First-principles data

formula & symmetry & case & functional & remark & A$_{iso}$(¹⁷⁷Hf) [MHz] & b(¹⁷⁷Hf) in A∥ = a + 2b [MHz] \\
\hline
monoclinic HfO$_{2}$ & - & Ti interstitial (Ti$_{i}$), charge +1, spin 1/2, about Ci symmetry, nucleus: Hf with 7 O at 2.03 to 2.25 Å, 4.95 Å from the atom with the most spin, mean of 2 alike & HSE06 & hardly checked against measurements for such a metal; the isotropic part lacks core polarization & 3.95 & 0.34 \\
HfZrO$_{4}$ & No. 7 & La replacing Zr (LaZr), polar orthorhombic phase, Hf and Zr in alternate (001) planes, charge +1, spin 1, about C1 symmetry, nucleus: Hf with 7 O at 2.02 to 2.31 Å, 5.14 Å from the atom with the most spin & r2SCAN on HSE06 geometries & a lower, rearranged state exists; the defect's images may have set the spin's place; the isotropic part lacks core polarization & -10.9 & -0.49 \\
HfSiO$_{4}$ & No. 141 & Al replacing Si (AlSi), charge +1, spin 1, about C2 symmetry, nucleus: Hf with 8 O at 2.05 to 2.29 Å, 2.19 Å from the atom with the most spin, mean of 2 alike & DD-PBE0 on HSE06 geometries & a lower, rearranged state exists; the isotropic part lacks core polarization & -7.17 & -0.39 \\